Simulation summary

AM05 run on barium palladium gallium antimonide (Ba2Pd4GaSb3) (space group P-4m2), neutral antimony-site vacancy (4-fold site), relative to the pure elements, supercell of 30 atoms (remark: doubtful: it includes the strain energy of another functional's geometry) finished: E_form = 2.57 eV
vdW-DF-C09 run on IrPd3Ni4Si8 (space group Cm), neutral H interstitial, 32-atom cell, from the pure elements (remark: doubtful: it includes the strain energy of another functional's geometry) finished: E_form = 0.67 eV